Simulation summary

Mg4PdBi (C2/c), (001) surface, 5.3 Å film | DFT-HSE06 (remark: doubtful: it includes the strain energy of another functional's geometry) | surface energy σ 0.7 J/m^2
Sc<sub>3</sub>AsTe<sub>2</sub> (010) (C2/c, #15), 12.0 Å film | DFT-r2SCAN | surface energy σ 1.2 J/m^2
CmCd<sub>3</sub>O<sub>4</sub> (Pm-3m, #221) | LDA+U+SOC (remark: doubtful) | density of electronic states g(E) within roughly 0.4 eV on either side of the Fermi level 0.127 states/eV per atom
Sr<sub>2</sub>AlGeP (010) (P2<sub>1</sub>/m, #11), 8.5 Å film | DFT-PBEsol | surface energy σ 0.7 J/m^2
TiAgAl<sub>2</sub> (P4mm, #99), neutral vacant Al site (VAl) (next to 8 Al and 4 Ti), 32-atom cell | DFT-r2SCAN | density of electronic states g(E) within roughly 0.4 eV on either side of the Fermi level 0.573 states/eV per atom
K<sub>2</sub>Li<sub>3</sub>Br<sub>5</sub> (010) (C2/m, #12), 8.4 Å film | DFT-PBEsol | valence band maximum below the vacuum level 6.3 eV
IrAl<sub>2</sub> (P31m, #157) | DFT-PBEsol | density of electronic states g(E) within roughly 0.4 eV on either side of the Fermi level 0.256 states/eV per atom
Mg<sub>5</sub>In<sub>2</sub>Ga (C2/m, #12), neutral Mg self-interstitial (Mg<sub>i</sub>), 32-atom cell, from the pure elements | DFT-r2SCAN | energy of formation 0.9 eV